Calculations on the breakup of surface-bound TaNI3 into surface-bound TaI3 and N fragments on (10-11)-oriented, N-terminated epsilon-phase TaN with harmonic transition-state theory on rev-vdW-DF2 (remark: this method missed its lab check on barriers) yield a log10(kf/s⁻¹) at 200 °C of -16.2, a log10(kf/s⁻¹) at 300 °C of -11.2, a log10(kf/s⁻¹) at 400 °C of -7.6 and a log10 kb (s⁻¹ per site, unit coverages) at 300 °C of -6.4.

With HSE06+D3(BJ)//r²SCAN+rVV10, we obtain for a 6-atom zinc nucleus on the clean GaN(10-10) surface (unreacted with the surface) (remark: the same calculation in r2SCAN+rVV10 missed its lab check; a larger cell may hold a lower, longer shape) a flat-lying to heaped or upright conversion energy of 0.47 eV.

Calculations on H interstitial in amorphous In-Ge-O (In:Ge = 5:1) (mean over sites) with DD-PBE0 + transition-state theory with r²SCAN prefactors (remark: a learned potential made the glass; not checked against measurements) yield a log10 proton-transfer rate constant (s⁻¹) at 100 °C, O–H···O → O···H–O, lowest-barrier hop, q = +1 of 5.5 and a log10 proton-transfer rate constant (s⁻¹) at 250 °C, O–H···O → O···H–O, lowest-barrier hop, q = +1 of 7.5.

With DFT (r2SCAN), we obtain for a Ga atom (bonded to 4 O; 3.72 Å from the defect) at an O vacancy with one H 2.9 Å away (charge -1; as H on metal; the missing O was bonded to 1 Ga and 3 Zn; the metals nearest to the vacant site are Zn at 1.7 Å, Ga at 1.7 Å, Zn at 1.7 Å, Zn at 2.6 Å and Zn at 2.9 Å) in amorphous In-Ga-Zn oxide (In:Ga:Zn = 1:3:6) (remark: not checked against measurements; a learned potential made the glass; metals trap two of the electrons, and in HSE06 such forms are almost never as stable as charge +1; without the cell's charged background, about 0.2 eV higher per unit of positive charge; with the core hole its sign may differ) an initial-state Ga 1s core-level shift (CLS) from the mean Ga binding energy in the defect-free film of -0.06 eV and an initial-state ΔBE(Ga 1s) vs. the same atom without the defect of -0.15 eV.

Calculations on an O atom (neighbours Ga at 1.89 Å (which has 4 O), Ga at 1.91 Å (4 O), Ga at 1.92 Å (4 O); 1.83 Å from the defect) at an O vacancy holding one H (charge +1; as H on metal; the missing O was bonded to 1 In and 3 Ga; nearest metals Ga at 1.9 Å, Ga at 1.9 Å, Ga at 2.2 Å, In at 2.3 Å and Ga at 3.4 Å) in amorphous In-Ga oxide (In:Ga = 1:2) with DFT (r2SCAN) (remark: not checked against measurements; a learned potential made the glass; without the cell's charged background, about 0.2 eV higher per unit of positive charge; with the core hole its sign may differ) yield an initial-state O 1s core-level shift (CLS) from the mean O binding energy in the defect-free film of 0.96 eV and an initial-state ΔBE(O 1s) vs. the same atom without the defect of 1.07 eV.

Calculations on a free-standing (111) film of 5 cation layers cut from cubic (Fm-3m) ZrO2 (with 2 H2O taken up on each face per 45 Å² cell) with LDA on r²SCAN+rVV10 geometries (remark: the same calculation in r2SCAN+rVV10 missed its lab check; the film left that phase as it relaxed, and what it became depends on the search; the bare film was held to its symmetry) yield an average adsorption energy E_ads per H2O molecule, referenced to the clean slab (negative if favourable) of -1.577 eV.

Calculations on CH3CH2I adsorbed on Rh(111) already carrying 9.9 F adatoms per square nanometre (1.01 nm² cell) with rev-vdW-DF2 (remark: this method missed its lab check on clean surfaces) yield an adsorption energy, with more negative values meaning stronger binding of -1.69 eV and a change in E_ads with respect to the pristine surface (positive = less strongly bound) of -0.36 eV.

With r²SCAN on r²SCAN+rVV10 geometries, we obtain for a Cl atom (in BCl2; bonded to B, and to Ga of the surface) of reacted BCl3 (split into BCl2 (on Ga and O) and Cl (on Ga)) on bare β-Ga2O3(010) (coverage 0.73 per nm²) (remark: the surface is metastable, as it has a lower form; other products may be lower) a Q_Bader of Cl (ground state) of -0.62 e, a q_Bader(Cl) with the core hole (hole charge included) of 0.06 e and a Bader electrons gained by the adsorbate upon core-hole creation (overestimates the charge transfer) of 0.26.

With DFT (r2SCAN), we obtain for an In atom (bonded to 6 O; 3.41 Å from the defect) at an O vacancy (charge 0; the missing O was bonded to 4 In; nearest metals In at 2.0 Å, In at 2.1 Å, In at 2.3 Å, In at 2.8 Å and In at 3.4 Å) in glassy In2O3 (remark: such values missed their lab check, which had only other elements; a learned potential made the glass; the structure isn't a minimum in HSE06; it may ionize in a larger cell) a ¹¹⁵In C_Q of -179 MHz and a ηQ of 0.84.

Calculations on In solute substituting for Ta at the 71° mixed dislocation with Burgers vector 1/2⟨111⟩ in tantalum [#229] (Burgers vector 1/2⟨111⟩, line along ⟨111⟩, glide plane (110), one defect per 8.5 Å of line) with DFT (PBEsol) yield a nearest-neighbor distance of In in the bulk of 2.89 Å and a Lowdin charge of In, bulk of -0.74 e.

Calculations on AlI3 on Al/Sc-terminated Al3Sc(111) in the presence of preadsorbed bromine (7.7 × 10¹⁴ atoms/cm²) (1.16 nm² cell) with rev-vdW-DF2 yield a length of the longest Al-I bond within the adsorbed species of 2.51 Å.

Calculations on an O atom (neighbours Ga at 1.84 Å (which has 4 O), Zn at 1.99 Å (4 O), In at 2.11 Å (6 O); 2.58 Å from the defect) at an O vacancy (charge 0; the missing O was bonded to 2 Ga and 1 Zn; nearest metals Ga at 1.5 Å, Ga at 1.6 Å, Zn at 2.2 Å, Zn at 3.6 Å and Zn at 3.6 Å) in amorphous multicomponent oxide with In, Ga and Zn cations in a mole ratio of 1:4:1 with HSE06 ΔSCF on r²SCAN geometries (remark: not checked against measurements; a learned potential made the glass) yield an O 1s chemical shift in binding energy, referenced to the average of all O sites in the defect-free film of -0.34 eV.

With hybrid DFT (HSE06), we obtain for interstitial H near the interface of SiO2 on relaxed Si0.25Ge0.75(001) (1.2 Å into the amorphous SiO2 from interface 2, bonded to 1 Ge at charge +1, bonded to 1 Si at charge -1) (remark: one site in one model; its rebonding leaves an atom further out short of a bond; its depth differs with its charge; this method missed its lab check; includes rebonding) an offset ΔQ of the potential energy minima in the configuration coordinate diagram, +1/-1 of 10.5 amu^½ Å.

Calculations on an H atom in an interstitial position near the boundary between orthorhombic Hf0.5Zr0.5O2(100) and amorphous Al2O3 (3.5 Å into the amorphous Al2O3 from interface 1, bonded to 1 O at charge +1, bonded to 2 Al at charge -1) with hybrid DFT (HSE06) (remark: one site in one model; shallow levels aren't counted; its depth differs with its charge) yield a thermodynamically stable charge state at EF = E_VBM of orthorhombic Hf0.5Zr0.5O2 of 1 e and a favored charge state at EF = EC of orthorhombic Hf0.5Zr0.5O2 of -1 e.

Calculations on subsurface interstitial P under the Nb(110) surface (1.6 P atoms/nm², most stable site 2.15 to 4.3 Å deep) with r²SCAN+rVV10 on rescaled rev-vdW-DF2 geometries (remark: the same calculation in rev-vdW-DF2 missed its lab check on pure metals) yield an incorporation energy of P with μ_P = E(PH3) − 3/2 E(H2) (gas-phase molecules, negative when exothermic) of -0.38 eV and an E − E(P on surface) of 1.97 eV.

Calculations on a Fe interstitial in baddeleyite-type hafnia (net spin 2 μB at charge 0 and 1 μB at charge -1) with DD-r²SCAN (remark: a lower electronic state was found; such barriers missed their lab check, and real ones can be far lower) yield an electron capture barrier Eb (classical, CCD, initial charge state q = 0) of 0.02 eV and a Marcus activation energy for electron capture by the defect in charge state 0 of 0.01 eV.

With rev-vdW-DF2 with HSE06 band edges, we obtain for a substitutional Mn impurity at the Bi site in rhombohedral bismuth(III) selenide (with the pure elements as reservoirs) (remark: not checked against measurements) a defect formation energy at mid-gap of 0.33 eV and a preferred defect charge q with the electron chemical potential at mid-gap of -1 e.

Calculations on the etch step (*O)SiF3 + H(g) → *O• + SiHF3(g) (H• breaking the last Si-O back bond, from the Si side; once the site has reacted with 1 HF) on hydroxylated (0001) surface of α-quartz SiO2 with 9.7 geminal Si-OH groups per nm² (1.44 nm² cell) with rev-vdW-DF2//r²SCAN+rVV10 (remark: r2SCAN+rVV10 missed its lab check on barriers; a lower path may exist; semilocal DFT tends to lower or remove radicals' barriers) yield a forward barrier from the adsorbed state of 1.47 eV, an ETS (relative to separated reactants) of 1.43 eV, an E(TS) − E(adsorbed products) of 0.08 eV and a maximum energy increase from any state to any later state along the reaction path, counting desorption of 1.76 eV.

With LAK on r²SCAN geometries, we obtain for an O atom (bonded to 3 In and 1 Ga; 2.53 Å from the defect) at interstitial H (charge -1; as H on metal; nearest metals Ga at 1.6 Å, In at 2.6 Å, Ga at 2.7 Å, Zn at 2.7 Å and Ga at 2.8 Å) in amorphous In-Ga-Zn oxide (In:Ga:Zn = 2:1:1) (remark: such values missed their lab check; a learned potential made the glass; usually not the lowest form at this charge) a C_Q(¹⁷O) of 3.83 MHz.

With BEEF-vdW on rev-vdW-DF2 geometries, we obtain for an ordered monolayer of the alkyne C12H5F17 (Ge-H* + R-C≡CH → Ge-CH=CHR*, R = 1H,1H,2H,2H-perfluorodecyl) on Ge(111), with one H on each top Ge atom (3.61 molecules per nm², 2 per cell) (remark: not checked against measurements) a reaction energy per molecule relative to the uncoated surface and gas-phase molecules (negative = favorable) of -2.55 eV.

With LAK on r²SCAN geometries, we obtain for an O atom (bonded to 2 In, 1 Ga and 1 Zn; 2.53 Å from the defect) at an O vacancy holding one H (charge -1; as H on metal; the missing O was bonded to 2 In and 1 Zn; nearest metals In at 1.8 Å, In at 1.9 Å, Zn at 2.2 Å, Ga at 2.8 Å and Ga at 3.0 Å) in glassy InGaZnO4 (remark: such values missed their lab check; a learned potential made the glass; the structure isn't a minimum in HSE06; it may ionize in a larger cell; metals trap two of the electrons, and in HSE06 such forms are almost never as stable as charge +1) a C_Q(¹⁷O) of 2.87 MHz.

Calculations on a surface As atom (bonded to 2 Ga and In, and to O of the adsorbate; 0.6 Å below the adsorbate-free surface's top heavy atom) beside intact adsorbed O3 on clean In0.5Ga0.5As(110) (coverage 0.69 per nm²) with r²SCAN ΔSCF on r²SCAN+rVV10 geometries (remark: its lab check passed, but had no case like this; the alloy is an ordered stand-in; its calibration, in a metal, may not carry over; at best metastable, as a reacted form is lower) yield an As 3d5/2 binding energy (referenced to the vacuum level of the adsorbate-free surface, calibrated to one measured line) of 46.67 eV.

With DFT (r2SCAN), we obtain for a substitutional Fe impurity at the Si site in zinc-blende Si0.5Ge0.5 (an ordered alloy, in its lowest form at each charge) (remark: the spin is unsure; not checked against measurements) a lowest principal value of the force dipole tensor at defect charge q = 0 (positive when it dilates the crystal) of -3.1 eV, an intermediate principal elastic dipole component, charge 0 (sign convention: positive = expansive) of 3.0 eV and a maximum eigenvalue of the elastic dipole tensor Pij for q = 0 (positive = expansive) of 3.0 eV.

Calculations on the etch step (*Si)2(*SiCl)SiCl + H2O(g) → (*Si)2SiCl(OH) + *SiHCl (H2O breaking the Si-Si dimer bond) on Si(100)-(2×1), with one Cl on each dimer atom (1.18 nm² cell) with transition-state theory on rev-vdW-DF2//r²SCAN+rVV10 (remark: r2SCAN+rVV10 missed its lab check on barriers) yield a log10(k/s⁻¹) for barrier crossing from the adsorbed state at 25 °C of -11.0, a log10(k/s⁻¹) for barrier crossing from the adsorbed state at 250 °C of -1.0 and a log10(k/s⁻¹) for barrier crossing from the adsorbed state at 600 °C of 4.3.